DFT results

We ran LDA on a (0 1 0)-oriented ferroelectric sodium nitrite surface (8.1-Å-thick slab) and found that its electron affinity is 4.68 eV.

When a (1 0 0)-oriented monoclinic Ir₂B₃ surface [C2/m, No. 12] (15.7-Å-thick slab) is calculated with r²SCAN, the density of states N(E) averaged over approximately E_F ± 0.2 eV is 0.244 states/eV per atom.

We ran GGA-PBE on the (11-20) surface of Al2GaAs3 [P3m1] (6.0 Å film) and found that its calculated minimum direct band gap is 0.462 eV.

We ran GGA-PBEsol on rhombohedral ZnCoO₂ [R3̄m, No. 166] (remark: not the ground state) and found that its density of states N(E) averaged over approximately E_F ± 0.4 eV is 0.603 states/eV per atom, its DOS spin polarization near E_F is -89.89 % and its maximum spin magnetic moment on a single atom is 2.546 μ_B.

We ran GGA-PBE on In4Al4AsP3Sb4 [R3m] and found that its excess enthalpy over a mechanical mixture of R3m InAlAsSb and R3m InAlPSb is 1.213 meV per atom.

We ran GGA-PBEsol on monoclinic WNbSi₄ [P2₁/m, No. 11] and found that its shortest interatomic distance d_min is 2.623 Å.

When a two-dimensional structure of orthorhombic germanium selenide (1L) is calculated with rev-vdW-DF2, the heat of formation is -0.13 eV per atom.

When a neutral vacant Ru site in hexagonal IrRu [P6̄m2, No. 187] (ruthenium-rich, 36 atoms/cell) is calculated with LDA, the defect formation energy is 2.00 eV.

When a substitutional Al impurity at the Ga site (site 2 of 2) in defect chalcopyrite mercury gallium selenide (site fraction 1/10) is calculated with GGA-PBEsol, the lattice constant a is 5.741 Å, the cell parameter along the c axis is 10.82 Å, the average of the 4 shortest interatomic distances from the doping site is 2.417 Å and the relative variation of the volume per atom is -0.046 %.

When orthorhombic InCa₂ [Pnma, No. 62] is calculated with GGA-PBEsol, the heat of formation is -0.40 eV per atom.

We ran LDA on monoclinic Bi₃SbS₃Te₃ [Cm, No. 8] (remark: doubtful: it includes the strain energy of another functional's geometry) and found that its heat of formation is -0.25 eV per atom.

When a neutral vacant Mo site in orthorhombic MoWSi₄ [Cmmm, No. 65] (supercell size: 36 atoms, reference: pure elements) is calculated with GGA-PBEsol, the defect formation energy is 3.75 eV.

We ran GGA-PBE on a neutral H interstitial in Cu [Fm-3m] (27-atom cell, from the pure elements) (remark: doubtful: it includes the strain energy of another functional's geometry) and found that its defect formation energy is 0.67 eV.

We ran GGA-PBEsol on neutral antisite Ir on the La sublattice (16-fold site) in monoclinic Ir₃La [C2/m, No. 12] (iridium-rich, 36 atoms/cell) and found that its defect formation energy is 2.18 eV.

When neutral antisite vanadium on the Hf sublattice in C15 V₂Hf [Fd3̄m, No. 227] (24-atom supercell) is calculated with r²SCAN, the mean outward displacement of first-shell atoms from the defect site is -0.076 Å and the largest displacement of a host atom is 0.100 Å.

When the (0 1 0) surface of diaspore (HAlO₂) [Pnma, No. 62] (4.3-Å-thick slab) is calculated with PET-MAD-S 1.6 (machine-learned potential), the surface energy γ is 1.81 J m⁻². When HAlO2 (boehmite, Cmcm) is measured, the mean surface energy is 0.5 J/m².

We ran r²SCAN on a neutral vacant Cd site (5-fold site) in tetragonal tricadmium silicate [P4/nmm, No. 129] (36-atom supercell) and found that its total spin magnetic moment of the cell is 1.926 μ_B and its maximum spin magnetic moment on a single atom is 0.631 μ_B.

When Hg substituting for Ga (site 1 of 2) in Ga2Al3Sb4As [R3m] (16.7% Hg) is calculated with GGA-PBE, the lattice constant a is 4.344 Å, the cell parameter along the c axis is 53.19 Å, the average of the 4 shortest interatomic distances from the doping site is 2.781 Å and the relative variation of the volume per atom is 0.788 %.

We ran MACE-MPA-0 (machine-learned potential) on trigonal NiAl₂ [P3̄m1, No. 164] and found that its average volume per atom is 13.8 A^3/atom.

When a (112̄0)-oriented trigonal Cd₂HgS₂Se surface [P3m1, No. 156] (8.4-Å-thick slab) is calculated with PBE+D3 (remark: doubtful: it includes the strain energy of another functional's geometry), the surface energy γ is 0.44 J m⁻².

When a (110) film of CuSe (about 8 Å thick) is calculated with revPBE, the electron work function is 5.43 eV.

We ran LDA on YScIn2N4 [P2/m] and found that its G_H is 103.6 GPa, its aggregate Young's modulus Y (VRH) is 264.2 GPa, its Hill-averaged Poisson ratio is 0.276, its polycrystalline longitudinal sound velocity is 6.887 km s⁻¹, its isotropic aggregate V_S is 3.833 km s⁻¹ and its elastic-constant Debye temperature T_D is 549.7 K.

When a two-dimensional structure of monoclinic Mo₃SeS₅ [Cm, No. 8] (1L) is calculated with LDA (remark: doubtful), the electron affinity is 3.91 eV.

When a substitutional Ag impurity at the Au site (5-fold site) in orthorhombic Al₂Au₂Th [Cmme, No. 67] (site fraction 1/12) is calculated with PET-MAD-S 1.6 (machine-learned potential), the substitution energy E_sub is 1.20 eV.

We ran MACE-MPA-0 (machine-learned potential) on Zn substituting for Hg in Mg5Hg3 [P63/mcm] (1 in 12) and found that its substitution energy E_sub is 0.39 eV.

We ran HSE06 on a (110)-oriented film of silver gallium sulfide (~8 Å thick, indexed on the ordered crystal's axes) and found that its VBM depth below vacuum is 6.69 eV.

When CsAgF3 [I4/mcm] is calculated with GGA-PBEsol, the heat of formation is -1.87 eV per atom.

When a (101̄0)-oriented hexagonal potassium phosphide surface [P6₃/mmc, No. 194] (9.9-Å-thick slab) is calculated with PET-OMat-S (machine-learned potential), the surface energy γ is 0.33 J m⁻².

When the (010) surface of Hg3S2Se [Cm] (19.0 Å film) is calculated with HSE06, the calculated bandgap is 0.81 eV.

When neutral antisite Sb on the P sublattice in monoclinic Al₆As₃SbP₂ [Cm, No. 8] (supercell size: 36 atoms, reference: pure elements) is calculated with PET-OMat-S (machine-learned potential), the defect formation energy is 1.22 eV.

When a (0 0 1)-oriented orthorhombic SnGe surface [Pmma, No. 51] (18.5 Å thick hydrogen-passivated film) is calculated with GGA-PBEsol, the electron work function is 4.45 eV.

We ran PET-OMat-S (machine-learned potential) on cubic InZnNiLu [F4̄3m, No. 216] and found that its K_0 is 90 GPa.